RuAl (CsCl prototype), Σ5 (310)[001] symmetric tilt GB, Cu on Al site, substituting for Al 0.9 Å from the boundary plane, one solute atom per 0.84 nm² | r²SCAN (remark: not checked against measurements) | segregation energy E<sub>seg</sub> (zero: solute substituting in bulk RuAl, negative: bound): -0.51 eV